With rev-vdW-DF2, we obtain for SiHI2_ad → SiI2_ad + H_ad on RhSi(011) (MnP-type, Si-terminated, axes b < a < c) a r(Si···H) of the scissile bond in the transition structure of 2.43 angstrom, a transition-state imaginary-mode wavenumber with immobile slab atoms, sign dropped of 384 cm^-1, a net Bader charge of the adsorbate at the transition state of 0.22 e and an E_ZPE(TS) − E_ZPE(IS) of -0.07 eV.